At the DFT (r2SCAN) level, HfTi$_{2}$Mo$_{3}$C$_{6}$(11$\bar{2}$1) surface (space group P6$_{3}$/mcm) shows a surface energy of 2.9 J/m2.

According to DFT (r2SCAN), the (101) surface of CaAl4SiN6 (space group P21) has a surface energy of 1.8 J/m2.

At the DFT (r2SCAN) level, PbZn$_{8}$Be$_{8}$Ge$_{15}$N$_{32}$(111) surface (space group P$\bar{4}$) (remark: may be polar) shows a surface energy of 2.4 J/m2.

At the DFT (r2SCAN) level, Pt$_{4}$Ge(010) surface (space group Cmmm) shows a surface energy of 1.4 J/m2.

At the DFT (r2SCAN) level, the (01-13) surface of Cr3Ta9S16 (space group P-3m1) shows a surface energy of 1.1 J/m2.

At the r2SCAN+rVV10 level, HoErWB$_{6}$(210) surface (space group Pbam) shows a surface energy of 3.0 J/m2.

At the DFT (r2SCAN) level, ThV$_{2}$Si$_{2}$N(001) surface (space group P4/mmm) shows a surface energy of 1.8 J/m2.

At the DFT (r2SCAN) level, the (001) surface of Ce2Y2FeCo3Si4 (space group Cmm2) shows a surface energy of 0.6 J/m2.

According to DFT (r2SCAN), the (100) surface of CuMg24Cd7O31F (space group Cm) (remark: may be polar) has a surface energy of 1.2 J/m2.

According to DFT (LDA), V$_{2}$Re(105) surface (space group I4/mmm) has a surface energy of 3.8 J/m2.

At the DFT (r2SCAN) level, Sc$_{3}$CoSb$_{2}$(201) surface (space group Pnma) shows a surface energy of 1.1 J/m2.

At the DFT (r2SCAN) level, MnN(110) surface (space group F$\bar{4}$3m) shows a surface energy of 1.4 J/m2.

According to DFT (r2SCAN), the (11-20) surface of Zn2GeO4 (space group R-3) has a surface energy of 1.0 J/m2.

At the DFT (r2SCAN) level, scheelite-type SrMoO$_{4}$(001) surface (space group I4$_{1}$/a) shows a surface energy of 0.5 J/m2.

According to DFT (r2SCAN), Cu$_{3}$SeBr$_{2}$(141) surface (space group Imm2) has a surface energy of 0.2 J/m2.

At the DFT (r2SCAN) level, Cs$_{13}$NaMgGe$_{16}$(100) surface (space group P2$_{1}$/c) (remark: may be polar) shows a surface energy of 0.3 J/m2.

At the r2SCAN+rVV10 level, PbHgS$_{2}$(10$\bar{1}$4) surface (space group R$\bar{3}$m) shows a surface energy of 0.4 J/m2.

According to DFT (r2SCAN), Y$_{3}$Pd$_{4}$(3$\bar{2}$$\bar{1}$2) surface (space group R$\bar{3}$) has a surface energy of 1.3 J/m2.

At the DFT (r2SCAN) level, BaLa$_{2}$O$_{4}$(101) surface (space group P2$_{1}$/m) shows a surface energy of 0.5 J/m2.

At the r2SCAN+rVV10 level, the (110) surface of IrOsSbTeSeS (space group Pca21) shows a surface energy of 1.5 J/m2.

According to DFT (r2SCAN), Er$_{2}$RhSi$_{3}$(001) surface (space group Fddd) has a surface energy of 1.8 J/m2.

According to DFT (r2SCAN), Ni$_{7}$GaO$_{12}$(0001) surface (space group R3) has a surface energy of 1.0 J/m2.

According to DFT (r2SCAN), Hf$_{2}$B$_{3}$(010) surface (space group Cmcm) has a surface energy of 2.2 J/m2.

At the DFT (r2SCAN) level, Ta$_{7}$N$_{9}$(20$\bar{2}$1) surface (space group P321) shows a surface energy of 2.1 J/m2.